interstitial O near the interface of amorphous HfO2 on amorphous SiO2 (6.0 Å into the amorphous HfO2 from interface 1, bonded to 2 O at charge +2, bonded to 3 Hf at charge -2) was studied in r²SCAN (remark: one site in one model; the same calculation in HSE06 missed its lab check), where its transition level above valence band of amorphous HfO2 (+2/+1) equals 0.45 eV and its transition level above valence band of amorphous HfO2 (+1/0) equals 0.65 eV.